Simulation summary

## self-trapped holes (a peroxide at charge +2) in amorphous Ga-Zn oxide (Ga:Zn = 1:1), on atoms within a few Å of an O site at the top of the valence band, originally bonded to Zn at 1.86 Å, Ga at 1.97 Å, Zn at 2.01 Å, Zn at 2.01 Å
DD-PBE0 results
remark: a learned potential made the glass; not checked against measurements, and a related check on crystals missed; a single hole may be bound too weakly; one site in one model
(1+/2+) level's depth below the conduction band minimum: 1.96 eV
(0/1+) level's depth below the conduction band minimum: 2.70 eV
(1+/2+) level relative to the valence band maximum: 1.86 eV
(0/1+) level relative to the valence band maximum: 1.12 eV

## Cl on O's site in amorphous Ga2O3, at an O site originally bonded to Ga at 1.90 Å, Ga at 1.90 Å, Ga at 1.98 Å
DD-PBE0 results
remark: a learned potential made the glass; not checked against measurements; one site in one model
(1-/1+) level's depth below the conduction band minimum: 0.29 eV

## H interstitial in amorphous In₂O₃, site-averaged
DD-PBE0 results
remark: a learned potential made the glass; not checked against measurements
thermodynamic transition level (+1/-1) below EC (only the hydride considered at q = -1): -1.17 eV

## interstitial O in amorphous In-Ga-Zn-O with an In:Ga:Zn atomic ratio of 3:1:1, at a site where it rests at charge 0 as a peroxide ion, with O bonded to Zn at 2.01 Å, Zn at 2.01 Å, Zn at 2.09 Å, and O bonded to Zn at 1.95 Å, In at 2.42 Å, Zn at 2.46 Å
DD-PBE0 results
remark: a learned potential made the glass; not checked against measurements, and a related check on crystals missed; one site in one model
(2-/0) level's depth below the conduction band minimum: 1.10 eV
(2-/0) level relative to the valence band maximum: 2.07 eV

## O interstitial in amorphous In-Ga-O (In:Ga = 1:2), site that at defect charge 0 hosts a peroxo group, with two O–Ga bonds of 1.90 and 2.05 Å from one O and two of 1.97 and 2.01 Å from the other
r2SCAN results
remark: a learned potential made the glass; not checked against measurements, and a related check on crystals missed; a single hole may be bound too weakly; one site in one model; includes a lasting rearrangement of the glass
(1-/0) level's depth below the conduction band minimum: 0.90 eV
(1-/0) level relative to the valence band maximum: 1.09 eV

## an O vacancy in amorphous In-Ga-Zn oxide (In:Ga:Zn = 1:2:1), 171-atom sample no. 7
HSE06 results
remark: a learned potential made the glass; not checked against measurements; the RPA puts such levels lower in energy
depth of the thermodynamic transition level ε(+2/0) below the CBM, using the most stable site for each charge: -0.15 eV

## O at an interstitial site in low-density amorphous InGaZnO₄, ρ = 5.24 g cm⁻³, where the defect of charge 0 is a peroxide species, first O coordinated to Zn at 2.11 Å and In at 2.21 Å, second to Ga at 1.90 Å and In at 2.25 Å
HISS results
remark: a learned potential made the glass; not checked against measurements, and a related check on crystals missed; one site in one model
(2-/0) level's depth below the conduction band minimum: 1.33 eV
(2-/0) level relative to the valence band maximum: 1.89 eV

## substitutional N on the O site in amorphous In-Zn-O (In:Zn = 1:2), at an O site originally bonded to Zn at 1.93 Å, Zn at 2.07 Å, Zn at 2.07 Å, Zn at 2.15 Å, Zn at 2.16 Å
DD-PBE0 results
remark: a learned potential made the glass; not checked against measurements, and a related check on crystals missed; one site in one model
(1-/1+) level's depth below the conduction band minimum: 0.99 eV
(1-/1+) level relative to the valence band maximum: 1.70 eV

## H interstitial in amorphous In-Sn-O (In:Sn = 9:1), simulation cell of 153 atoms, sample ID 5
r2SCAN results
remark: a learned potential made the glass; not checked against measurements; the RPA puts such levels lower in energy
energy below the CB edge at which the formation energies of the most stable +1 site and the most stable -1 site cross (hydride only for charge -1): -1.66 eV

## O₂ molecule at an interstitial site in amorphous InGaZnO with an In:Ga:Zn ratio of 4:2:3, void-adjacent site where it sits as triplet O₂ in charge state 0, one O not bonded to any metal, the other bonded to In at 2.58 Å
r2SCAN results
remark: a learned potential made the glass; not checked against measurements, and a related check on crystals missed; one site in one model
(2-/0) level's depth below the conduction band minimum: 0.54 eV
(1-/0) level's depth below the conduction band minimum: 0.63 eV
(2-/1-) level's depth below the conduction band minimum: 0.45 eV

## Ta atom occupying the B lattice site of a freestanding h-BN single layer
r2SCAN+rVV10 + spin-orbit coupling results
remark: the conduction band edge is a weakly bound state; such values missed their lab check
(1+/2+) level's depth below the conduction band minimum: 7.03 eV
(0/1+) level's depth below the conduction band minimum: 3.26 eV
(1-/0) level's depth below the conduction band minimum: 0.65 eV

## interstitial H in amorphous In-Ga-Zn-O with an In:Ga:Zn atomic ratio of 3:2:1, simulation cell of 174 atoms, sample ID 6
HSE06 results
remark: a learned potential made the glass; not checked against measurements; the RPA puts such levels lower in energy
energy below the CB edge at which the formation energies of the most stable +1 site and the most stable -1 site cross (hydride only for charge -1): -0.99 eV
depth of the thermodynamic transition level ε(+1/-1) below the CBM, using the most stable site for each charge: -0.67 eV

## substitutional N on the O site in amorphous In-Ga-O (In:Ga = 3:1), O site originally coordinated by four In atoms at 2.15, 2.16, 2.17 and 2.21 Å
r2SCAN results
remark: a learned potential made the glass; not checked against measurements, and a related check on crystals missed; a single hole may be bound too weakly; one site in one model
(1-/0) level's depth below the conduction band minimum: 0.81 eV
(1-/0) level relative to the valence band maximum: 0.43 eV

## O vacancy in amorphous In–Ga–Zn–O with a cation ratio In:Ga:Zn of 2:1:1, simulation cell of 171 atoms, sample ID 1
HISS results
remark: a learned potential made the glass; not checked against measurements; corrected for the glass's own relaxation
depth of the thermodynamic transition level ε(+2/0) below the CBM, using the most stable site for each charge: 0.05 eV

## O₂ molecule at an interstitial site in amorphous InGaZnO with an In:Ga:Zn ratio of 1:1:2, at the edge of a void, where it stays an S = 1 O₂ molecule at net charge 0, neither O attached to a metal atom
HSE06 results
remark: a learned potential made the glass; not checked against measurements, and a related check on crystals missed; one site in one model; includes a lasting rearrangement of the glass
(2-/0) level's depth below the conduction band minimum: 0.84 eV
(2-/1-) level's depth below the conduction band minimum: 1.04 eV

## single Cl-for-O substitution in an amorphous oxide with cation composition In:Ga:Zn = 2:2:1, O site, original bond lengths 1.93 Å (Ga), 2.09 Å (In), 2.15 Å (Zn), 2.15 Å (In)
HSE06 results
remark: a learned potential made the glass; not checked against measurements; one site in one model; includes a lasting rearrangement of the glass
(1-/1+) level's depth below the conduction band minimum: -0.41 eV

## single Cl-for-O substitution in an amorphous oxide with cation composition In:Ga:Zn = 1:4:1, O site, original bond lengths 1.82 Å (Ga), 1.96 Å (Zn), 2.08 Å (In)
r2SCAN results
remark: a learned potential made the glass; not checked against measurements; one site in one model; includes a lasting rearrangement of the glass
(1-/1+) level's depth below the conduction band minimum: -0.59 eV

## single N-for-O substitution in an amorphous oxide with cation composition In:Ga:Zn = 10:1:1, O site originally coordinated by four In atoms at 2.15, 2.15, 2.21 and 2.21 Å
r2SCAN results
remark: a learned potential made the glass; not checked against measurements, and a related check on crystals missed; a single hole may be bound too weakly; one site in one model
(0/1+) level's depth below the conduction band minimum: 0.99 eV
(1-/0) level's depth below the conduction band minimum: 0.69 eV
(0/1+) level relative to the valence band maximum: 0.04 eV
(1-/0) level relative to the valence band maximum: 0.34 eV

## interstitial H in amorphous In-Ga-Zn oxide (In:Ga:Zn = 2:1:3), mean over samples
HSE06 results
remark: a learned potential made the glass; not checked against measurements; the RPA puts such levels lower in energy; some of its traps are shallow in r2SCAN, and may ionise in a larger cell
depth of the thermodynamic transition level ε(+1/-1) below the CBM, using the most stable site for each charge: -0.71 eV

## interstitial H in amorphous In-Ga-Zn-O with an In:Ga:Zn atomic ratio of 4:1:1, simulation cell of 174 atoms, sample ID 1
r2SCAN results
remark: a learned potential made the glass; not checked against measurements; the RPA puts such levels lower in energy
energy below the CB edge at which the formation energies of the most stable +1 site and the most stable -1 site cross (hydride only for charge -1): -1.48 eV

## O interstitial in amorphous In-Ga-O (In:Ga = 1:1), site hosting a peroxide anion at net defect charge 0, cation–O distances 1.90 Å (Ga), 2.18 and 2.53 Å (both In) for one atom, 2.13 and 2.43 Å (both In) for the other
HSE06 results
remark: a learned potential made the glass; not checked against measurements, and a related check on crystals missed; a single hole may be bound too weakly; one site in one model
(1-/0) level's depth below the conduction band minimum: 0.73 eV
(2-/1-) level's depth below the conduction band minimum: 1.16 eV
(1-/0) level relative to the valence band maximum: 1.83 eV
(2-/1-) level relative to the valence band maximum: 1.39 eV

## V_O in a-In-Ga-O (In:Ga = 1:5), sample average
r2SCAN results
remark: a learned potential made the glass; not checked against measurements; the RPA puts such levels lower in energy
depth of the thermodynamic transition level ε(+2/0) below the CBM, using the most stable site for each charge: -0.15 eV

## substitutional N on the O site in amorphous Ga-Zn-O (Ga:Zn = 2:1), on a threefold-coordinated O site with Ga (1.84, 1.88 Å) and Zn (1.96 Å) neighbors in the pristine host
HISS results
remark: a learned potential made the glass; not checked against measurements, and a related check on crystals missed; a single hole may be bound too weakly; one site in one model
(0/1+) level's depth below the conduction band minimum: 2.03 eV
(1-/0) level's depth below the conduction band minimum: 1.99 eV
(0/1+) level relative to the valence band maximum: 1.77 eV
(1-/0) level relative to the valence band maximum: 1.80 eV

## single H trapped at an O vacancy in amorphous In–Zn–O with an In:Zn cation ratio of 1:3, local coordination 4 Zn, mean of 3 sites
HSE06 results
remark: a learned potential made the glass; not checked against measurements; the RPA puts such levels lower in energy; some of its traps are shallow in r2SCAN, and may ionise in a larger cell
(1-/1+) level's depth below the conduction band minimum: -0.85 eV
EC − ε(+1/-1) after any downhill hop in each charge state: -1.04 eV